Relaxed structures from a DFT study of Sn on Ga's site at the As core of the Frank partial of vacancy type in GaAs (F-43m)

They can include metastable forms and reference structures, such as a clean host or a free molecule. Learned potentials proposed many of the starting structures, and made any amorphous part.

The defect in the dipole's cell (As308Ga307Sn, charge +1), relaxed in r2SCAN:
616
Lattice="21.3215 -21.2769 -1.8854 20.0624 21.2769 1.9412 0 0 16.0337" pbc="T T T"
As 23.967 -11.874 0.05
Ga 26.284 -11.039 0.028
As 26.29 -8.582 0.032
Ga 28.537 -7.615 0.006
As 33.068 -7.449 0.031
Ga 7.862 -6.647 0.045
As 28.513 -5.206 0.021
Ga 24.011 -4.545 0.04
As 7.909 -4.177 0.034
Ga 30.556 -3.882 0.033
As 35.281 -3.734 0.049
Ga 10.272 -3.64 -0.029
Ga 3.353 -2.955 0.031
As 24.106 -2.11 0.037
Ga 29.546 -1.698 0.032
Ga 26.37 -1.225 0.021
As 3.497 -0.47 0.044
As 37.711 -0.355 0.049
As 19.106 -18.344 0.091
Ga 21.491 -17.58 0.094
As 21.581 -15.117 0.073
Ga 23.936 -14.336 0.06
Ga 16.945 -14.105 0.078
As 17 -11.639 0.071
Ga 19.345 -10.953 0.065
Ga 12.43 -10.41 0.078
As 19.379 -8.502 0.063
As 12.445 -7.954 0.091
Ga 21.701 -7.757 0.053
Ga 14.813 -7.399 0.061
Ga 35.274 -6.259 0.051
As 21.71 -5.311 0.052
As 14.846 -4.964 0.064
Ga 17.193 -4.344 0.068
Ga 37.64 -2.851 0.055
As 17.255 -1.919 0.092
Ga 19.572 -1.182 0.067
Ga 12.669 -0.659 0.116
As 12.468 1.677 0.963
Ga 9.461 7.577 1.788
As 7.354 6.19 1.939
As 14.086 7.678 1.927
As 9.529 10.034 1.874
As 16.307 11.032 1.949
Ga 11.681 11.342 1.911
Ga 27.452 -14.285 2.036
As 27.47 -11.785 2.04
Ga 29.682 -10.619 2.014
As 29.76 -8.158 2.03
Ga 25.15 -7.767 2.039
Ga 31.891 -6.78 2.039
As 25.152 -5.316 2.041
Ga 27.411 -4.387 2.025
As 31.889 -4.271 2.039
As 4.504 -3.835 2.034
Ga 6.892 -3.169 2.037
Ga 34.057 -2.934 2.046
As 27.729 -1.956 2.028
Ga 23.002 -1.25 2.046
As 7.172 -0.652 2.027
As 34.067 -0.307 2.04
Ga 4.81 0.319 2.023
Ga 31.876 0.992 2.029
As 22.995 1.178 2.044
Ga 25.304 1.955 2.031
As 4.968 2.821 2.011
As 32.157 3.474 2.021
Ga 7.37 3.616 2.018
Ga 34.542 4.028 2.024
As 25.303 4.361 2.021
As 18.542 4.533 2.047
Ga 27.649 4.927 2.019
Ga 20.838 5.311 2.024
As 34.651 6.515 2.013
As 27.725 7.36 2.004
As 20.847 7.748 1.992
Ga 30.104 7.861 2.007
Ga 23.164 8.484 1.996
Ga 16.339 8.594 1.965
As 30.124 10.318 1.999
As 23.188 10.926 1.982
Ga 25.528 11.604 1.989
Ga 18.615 11.871 1.964
As 25.56 14.051 1.979
As 18.638 14.325 1.955
Ga 20.978 15.106 1.966
As 21.045 17.565 1.959
As 22.68 -18.407 2.103
Ga 17.937 -17.493 2.094
As 25.115 -15.146 2.067
As 18.062 -15.014 2.081
Ga 20.422 -14.279 2.078
As 20.478 -11.816 2.068
As 13.546 -11.34 2.072
Ga 22.813 -11.046 2.057
Ga 15.898 -10.722 2.075
As 22.841 -8.588 2.053
As 15.922 -8.271 2.076
As 8.956 -7.572 2.056
Ga 18.269 -7.63 2.068
Ga 11.306 -6.976 2.066
As 18.297 -5.192 2.073
As 11.32 -4.49 2.074
Ga 20.611 -4.459 2.059
Ga 13.729 -4.139 2.075
As 20.694 -2.021 2.062
As 13.702 -1.739 2.096
Ga 16.083 -1.126 2.09
Ga 38.951 0.454 2.052
Ga 18.567 2.109 2.061
As 16.305 1.275 2.18
Ga 13.965 5.293 2.166
As 11.552 4.753 2.54
As 12.721 1.485 3.444
As 10.841 6.893 3.663
Ga 12.886 8.296 3.911
As 12.887 10.725 3.924
As 15.148 14.253 3.943
As 17.504 17.599 3.948
As 19.97 20.877 3.949
Ga 26.271 -11.038 4.045
As 26.281 -8.579 4.046
As 12.447 -7.944 4.048
Ga 28.512 -7.582 4.026
As 33.073 -7.461 4.042
As 28.499 -5.184 4.036
Ga 24.015 -4.547 4.048
Ga 30.554 -3.878 4.04
As 35.281 -3.735 4.049
Ga 3.353 -2.959 4.03
Ga 29.544 -1.696 4.017
Ga 26.372 -1.23 4.043
As 3.502 -0.475 4.003
Ga 1.162 0.397 3.997
As 30.537 0.5 4.038
Ga 35.36 0.514 4.036
As 26.402 1.15 4.044
Ga 21.873 2.021 4.049
As 8.543 2.616 4.05
As 35.617 3.045 4.032
Ga 3.747 3.654 3.998
As 28.737 4.118 4.042
As 21.918 4.454 4.036
Ga 31.125 4.477 4.037
Ga 24.226 5.195 4.041
As 31.211 6.935 4.017
Ga 33.575 7.477 4.02
As 24.273 7.624 4.001
As 17.439 7.785 3.987
Ga 26.614 8.276 3.987
Ga 19.738 8.591 3.998
As 26.641 10.709 3.987
As 19.749 11.037 3.975
Ga 29.016 11.245 4.001
Ga 15.13 11.778 3.952
Ga 22.077 11.799 3.983
As 22.12 14.255 3.973
Ga 24.473 14.968 3.984
Ga 17.467 15.132 3.956
Ga 19.872 18.4 3.958
As 19.107 -18.345 4.102
Ga 21.493 -17.584 4.108
As 21.579 -15.12 4.085
Ga 23.933 -14.341 4.075
Ga 16.943 -14.11 4.083
As 23.959 -11.877 4.063
As 17 -11.645 4.076
Ga 19.346 -10.955 4.073
Ga 12.436 -10.399 4.061
As 19.38 -8.504 4.07
Ga 21.703 -7.759 4.06
Ga 14.812 -7.382 4.088
Ga 7.856 -6.642 4.061
Ga 35.275 -6.26 4.057
As 21.713 -5.313 4.061
As 14.839 -4.944 4.101
Ga 17.19 -4.343 4.081
As 7.895 -4.168 4.065
Ga 37.639 -2.849 4.063
As 24.107 -2.113 4.052
As 17.253 -1.921 4.077
Ga 19.566 -1.172 4.055
As 37.71 -0.354 4.054
As 19.571 1.261 4.096
Ga 15.022 2.122 4.06
As 15.171 4.51 4.091
Ga 17.435 5.356 4.051
Ga 10.262 -3.656 4.181
Ga 12.694 -0.817 4.158
Ga 8.242 0.111 4.152
Ga 11.001 3.116 4.273
As 10.341 -1.236 4.825
Ga 28.617 1.828 4.798
Ga 9.548 7.333 5.79
As 9.595 9.881 5.831
As 7.342 6.15 5.902
As 13.99 7.536 5.938
Ga 11.68 11.321 5.926
Ga 27.487 -14.307 6.049
As 27.485 -11.802 6.036
Ga 29.711 -10.664 5.956
As 29.773 -8.186 6.002
Ga 31.888 -6.775 6.036
Ga 27.41 -4.379 6.045
As 31.888 -4.264 6.045
As 4.468 -3.85 6.043
As 27.747 -1.951 6.044
As 34.128 -0.337 6.048
Ga 4.663 0.34 6.033
Ga 31.936 0.871 6.039
As 22.949 1.167 6.05
Ga 25.229 1.914 6.038
As 4.949 2.822 6.002
As 32.154 3.411 6.029
Ga 7.367 3.606 6.024
Ga 34.527 4.019 6.035
As 25.344 4.343 6.027
Ga 27.674 5.062 6.024
Ga 20.813 5.297 6.041
As 34.649 6.507 6.027
As 27.711 7.458 6.012
As 20.858 7.737 5.998
Ga 30.107 7.881 6.015
Ga 16.248 8.524 5.981
Ga 23.172 8.484 6.003
As 30.131 10.334 6.008
As 23.188 10.924 5.989
As 16.282 10.984 5.961
Ga 25.533 11.584 5.997
Ga 18.593 11.847 5.975
As 25.56 14.037 5.991
As 18.627 14.308 5.963
Ga 20.97 15.097 5.973
As 21.043 17.559 5.963
As 22.691 -18.406 6.116
Ga 17.935 -17.492 6.102
As 25.133 -15.147 6.076
As 18.059 -15.012 6.091
Ga 20.417 -14.279 6.087
As 20.476 -11.815 6.078
As 13.536 -11.32 6.079
Ga 22.809 -11.043 6.067
Ga 15.897 -10.736 6.081
As 22.839 -8.585 6.064
As 15.924 -8.291 6.08
Ga 25.147 -7.762 6.051
As 8.971 -7.577 6.063
Ga 18.268 -7.636 6.076
Ga 11.356 -7.101 6.08
As 25.152 -5.312 6.053
As 18.293 -5.201 6.08
As 11.408 -4.672 6.088
Ga 20.606 -4.464 6.065
Ga 13.742 -4.025 6.107
Ga 6.834 -3.17 6.067
Ga 34.072 -2.949 6.054
As 20.664 -2.028 6.067
Ga 22.977 -1.261 6.053
Ga 16.203 -1.042 6.091
As 6.923 -0.637 6.089
Ga 38.96 0.452 6.06
As 16.058 1.363 6.14
Ga 18.392 2.114 6.079
As 18.51 4.538 6.07
Ga 13.893 5.092 6.078
As 13.857 -1.58 6.155
As 12.105 3.449 6.394
As 10.377 -1.195 7.349
Ga 28.618 1.83 7.271
As 10.699 6.869 7.844
Ga 12.824 8.211 7.935
As 12.871 10.67 7.934
Ga 26.284 -11.038 8.045
As 26.29 -8.582 8.049
Ga 28.537 -7.614 8.023
As 33.067 -7.447 8.046
As 28.513 -5.206 8.038
Ga 10.275 -3.626 7.989
Ga 3.353 -2.955 8.049
Ga 29.545 -1.698 8.049
Ga 26.369 -1.225 8.037
Ga 8.332 0.209 7.968
Ga 1.16 0.399 8.036
As 30.535 0.5 8.037
As 26.404 1.155 8.031
As 19.572 1.257 8.048
As 8.584 2.828 8.048
As 35.617 3.042 8.039
Ga 3.766 3.654 8.007
As 28.736 4.124 8.011
As 21.925 4.452 8.038
Ga 31.126 4.479 8.018
Ga 24.23 5.194 8.013
As 31.211 6.937 8.018
Ga 33.571 7.491 8.024
As 24.27 7.623 8.012
As 17.447 7.784 7.979
Ga 26.611 8.273 8.033
Ga 19.743 8.588 7.99
As 26.638 10.706 8.013
As 19.749 11.034 7.98
Ga 29.01 11.244 8.011
Ga 15.109 11.763 7.956
Ga 22.075 11.794 7.99
As 15.142 14.247 7.951
As 22.111 14.248 7.981
Ga 24.46 14.958 7.988
Ga 17.464 15.13 7.963
As 17.505 17.6 7.956
Ga 19.879 18.403 7.966
As 19.995 20.88 7.957
As 19.106 -18.344 8.108
Ga 21.491 -17.58 8.111
As 21.581 -15.117 8.09
Ga 23.936 -14.337 8.077
Ga 16.945 -14.105 8.095
As 23.967 -11.874 8.067
As 17 -11.64 8.089
Ga 19.345 -10.954 8.082
Ga 12.429 -10.41 8.095
As 19.38 -8.504 8.08
As 12.445 -7.954 8.108
Ga 21.701 -7.757 8.069
Ga 14.813 -7.399 8.079
Ga 7.864 -6.644 8.062
Ga 35.274 -6.258 8.066
As 21.71 -5.311 8.069
As 14.847 -4.966 8.083
Ga 24.011 -4.545 8.057
Ga 17.192 -4.336 8.084
As 7.913 -4.174 8.051
Ga 30.556 -3.881 8.051
As 35.281 -3.733 8.066
Ga 37.64 -2.85 8.072
As 24.105 -2.111 8.054
As 17.248 -1.915 8.106
Ga 19.562 -1.175 8.083
Ga 12.694 -0.604 8.116
As 3.497 -0.47 8.061
As 37.711 -0.355 8.066
Ga 35.361 0.512 8.061
Ga 21.87 2.019 8.052
As 15.11 4.523 8.115
Ga 17.386 5.356 8.076
Ga 14.945 2.12 8.225
Ga 10.716 4.367 8.167
As 12.592 1.733 8.876
Ga 9.464 7.576 9.802
As 14.091 7.664 9.936
As 9.53 10.033 9.891
Ga 11.679 11.345 9.924
Ga 29.682 -10.619 10.029
As 29.76 -8.157 10.047
Ga 27.411 -4.387 10.042
As 27.729 -1.956 10.045
As 7.173 -0.652 10.043
Ga 4.811 0.319 10.04
Ga 31.876 0.992 10.046
Ga 25.305 1.955 10.045
As 4.969 2.821 10.029
As 32.157 3.474 10.038
Ga 7.372 3.614 10.036
Ga 34.542 4.028 10.04
As 25.303 4.361 10.037
Ga 27.649 4.927 10.035
Ga 20.831 5.309 10.039
As 7.355 6.189 9.956
As 34.651 6.515 10.03
As 27.725 7.36 10.021
As 20.847 7.746 10.007
Ga 30.104 7.861 10.024
Ga 23.163 8.483 10.012
Ga 16.337 8.592 9.975
As 30.123 10.319 10.016
As 23.188 10.925 9.998
As 16.307 11.031 9.965
Ga 25.528 11.605 10.005
Ga 18.614 11.87 9.979
As 25.561 14.052 9.995
As 18.638 14.324 9.971
Ga 20.978 15.106 9.983
As 21.045 17.565 9.976
As 22.68 -18.407 10.12
Ga 17.937 -17.493 10.111
As 25.115 -15.146 10.084
As 18.062 -15.014 10.098
Ga 20.422 -14.279 10.095
Ga 27.453 -14.285 10.051
As 20.478 -11.816 10.086
As 27.471 -11.785 10.056
As 13.546 -11.34 10.089
Ga 22.813 -11.045 10.073
Ga 15.898 -10.722 10.092
As 22.841 -8.587 10.07
As 15.922 -8.27 10.094
Ga 25.15 -7.767 10.056
As 8.957 -7.569 10.073
Ga 18.27 -7.632 10.084
Ga 11.307 -6.971 10.082
Ga 31.891 -6.78 10.055
As 25.152 -5.316 10.057
As 18.298 -5.195 10.085
As 11.323 -4.486 10.089
Ga 20.611 -4.458 10.075
As 31.889 -4.271 10.056
Ga 13.73 -4.122 10.086
As 4.505 -3.834 10.051
Ga 6.893 -3.167 10.053
Ga 34.057 -2.933 10.063
As 20.693 -2.02 10.075
As 13.704 -1.725 10.096
Ga 23 -1.25 10.062
Ga 16.079 -1.083 10.093
As 34.067 -0.307 10.057
Ga 38.951 0.454 10.069
As 22.998 1.178 10.054
As 16.263 1.311 10.084
Ga 18.528 2.101 10.069
As 18.541 4.528 10.054
Ga 13.988 5.274 10.135
As 11.568 4.755 10.558
As 12.726 1.493 11.392
As 10.845 6.892 11.677
Ga 12.886 8.3 11.908
As 12.887 10.727 11.935
Ga 28.512 -7.581 12.043
Ga 3.354 -2.958 12.046
Ga 29.544 -1.696 12.034
As 3.503 -0.474 12.019
Ga 1.162 0.397 12.014
Ga 15.016 2.135 11.976
As 35.617 3.045 12.049
Ga 3.747 3.654 12.014
As 21.919 4.455 12.049
As 31.211 6.935 12.034
Ga 33.575 7.477 12.037
As 24.274 7.625 12.016
As 17.44 7.787 11.999
Ga 26.614 8.277 12.004
Ga 19.74 8.592 12.012
As 26.642 10.71 12.003
As 19.75 11.039 11.991
Ga 29.016 11.247 12.017
Ga 15.13 11.78 11.966
Ga 22.077 11.8 11.999
As 15.148 14.254 11.959
As 22.12 14.255 11.989
Ga 24.474 14.969 12.001
Ga 17.467 15.132 11.972
As 17.504 17.6 11.965
Ga 19.872 18.4 11.975
As 19.97 20.877 11.967
As 19.107 -18.345 12.119
Ga 21.493 -17.583 12.124
As 21.579 -15.12 12.103
Ga 23.933 -14.34 12.092
Ga 16.943 -14.11 12.1
As 23.959 -11.876 12.08
As 17 -11.645 12.093
Ga 19.346 -10.954 12.09
Ga 26.271 -11.038 12.061
Ga 12.436 -10.398 12.077
As 26.281 -8.579 12.063
As 19.38 -8.504 12.087
As 12.447 -7.942 12.063
Ga 21.703 -7.759 12.076
As 33.073 -7.462 12.058
Ga 14.811 -7.377 12.104
Ga 7.857 -6.64 12.077
Ga 35.275 -6.26 12.073
As 21.713 -5.312 12.077
As 28.499 -5.184 12.054
As 14.838 -4.937 12.113
Ga 24.015 -4.547 12.065
Ga 17.191 -4.343 12.088
As 7.899 -4.165 12.082
Ga 30.554 -3.878 12.057
As 35.281 -3.735 12.066
Ga 37.639 -2.849 12.079
As 24.107 -2.112 12.068
As 17.254 -1.923 12.069
Ga 19.566 -1.174 12.07
Ga 26.372 -1.23 12.06
As 37.71 -0.354 12.071
As 30.536 0.5 12.055
Ga 35.36 0.514 12.053
As 26.401 1.15 12.06
As 19.58 1.259 12.088
Ga 21.88 2.021 12.057
As 8.555 2.617 12.066
As 28.737 4.118 12.059
As 15.172 4.518 12.096
Ga 31.125 4.477 12.054
Ga 24.227 5.196 12.057
Ga 17.436 5.358 12.051
Ga 10.266 -3.649 12.193
Ga 12.704 -0.792 12.154
Ga 8.246 0.114 12.166
Ga 11.024 3.096 12.266
As 10.351 -1.228 12.835
Ga 28.616 1.828 12.816
Ga 9.548 7.337 13.8
As 9.595 9.883 13.847
As 7.343 6.152 13.917
As 13.985 7.559 13.945
Ga 11.682 11.32 13.94
Ga 29.711 -10.663 13.973
As 29.773 -8.186 14.019
Ga 4.664 0.34 14.049
As 16.133 1.321 14.012
As 4.951 2.823 14.018
As 32.154 3.411 14.046
Ga 7.37 3.607 14.034
As 25.344 4.343 14.043
Ga 13.863 5.122 14.044
Ga 27.675 5.062 14.041
As 34.649 6.507 14.043
As 27.711 7.459 14.028
As 20.861 7.741 14.013
Ga 30.108 7.881 14.032
Ga 16.253 8.529 13.99
Ga 23.175 8.486 14.019
As 30.132 10.334 14.025
As 23.19 10.926 14.006
As 16.283 10.988 13.977
Ga 25.535 11.586 14.013
Ga 18.594 11.849 13.99
As 25.561 14.039 14.008
As 18.628 14.31 13.98
Ga 20.971 15.098 13.989
As 21.044 17.56 13.98
As 22.691 -18.406 14.132
Ga 17.935 -17.492 14.119
As 25.134 -15.146 14.093
As 18.059 -15.012 14.107
Ga 20.417 -14.278 14.104
Ga 27.487 -14.306 14.064
As 20.476 -11.815 14.095
As 27.485 -11.801 14.053
As 13.536 -11.319 14.095
Ga 22.809 -11.043 14.084
Ga 15.897 -10.735 14.097
As 22.839 -8.585 14.081
As 15.924 -8.289 14.095
Ga 25.147 -7.762 14.068
As 8.971 -7.577 14.079
Ga 18.268 -7.635 14.092
Ga 11.357 -7.101 14.095
Ga 31.89 -6.777 14.054
As 25.152 -5.312 14.07
As 18.292 -5.198 14.093
As 11.408 -4.671 14.101
Ga 20.606 -4.466 14.082
Ga 27.41 -4.378 14.062
As 31.889 -4.266 14.062
Ga 13.742 -4.022 14.121
As 4.468 -3.849 14.06
Ga 6.835 -3.17 14.082
Ga 34.072 -2.949 14.071
As 20.666 -2.029 14.082
As 27.747 -1.951 14.061
Ga 22.979 -1.261 14.07
Ga 16.209 -1.095 14.096
As 6.924 -0.636 14.102
As 34.128 -0.337 14.065
Ga 38.96 0.452 14.077
Ga 31.936 0.871 14.056
As 22.949 1.167 14.064
Ga 25.229 1.914 14.054
Ga 18.457 2.126 14.081
Ga 34.527 4.019 14.051
As 18.515 4.547 14.077
Ga 20.823 5.301 14.055
As 13.851 -1.568 14.167
As 12.117 3.451 14.398
Ga 28.617 1.83 15.289
As 10.362 -1.207 15.359
As 10.695 6.876 15.858
Ga 8.323 0.214 15.985
As 26.402 1.155 16.049
Ga 3.767 3.655 16.023
As 28.736 4.124 16.028
Ga 31.126 4.479 16.035
Ga 24.233 5.194 16.03
As 31.211 6.937 16.035
Ga 33.571 7.491 16.041
As 24.271 7.623 16.029
As 17.451 7.799 15.996
Ga 12.821 8.215 15.952
Ga 26.612 8.273 16.05
Ga 19.751 8.595 16.007
As 12.871 10.673 15.951
As 26.639 10.706 16.029
As 19.751 11.039 15.997
Ga 29.011 11.244 16.027
Ga 15.11 11.763 15.973
Ga 22.078 11.797 16.007
As 15.142 14.247 15.968
As 22.112 14.25 15.997
Ga 24.461 14.958 16.005
Ga 17.464 15.13 15.98
As 17.505 17.6 15.972
Ga 19.879 18.403 15.982
As 19.995 20.88 15.974
Ga 1.16 0.399 16.053
As 30.534 0.5 16.054
Ga 35.361 0.512 16.078
As 19.579 1.252 16.068
Ga 21.881 2.019 16.071
As 8.585 2.833 16.063
As 35.617 3.042 16.056
As 21.926 4.452 16.055
As 15.096 4.668 16.125
Ga 17.43 5.376 16.094
Sn 14.926 2.112 16.198
Ga 10.717 4.38 16.166
